TlSeO2F (P21/m), with the lattice vectors of KSeO2F by DFT-LDA -> computed band gap 2.23 eV